First-principles data

Within DFT (r2SCAN), tantalum dihydride [#225] is found to have an incompressibility of 209 GPa.
orthorhombic platinum silicide [#62] was studied in DFT (r2SCAN), where its incompressibility equals 189 GPa.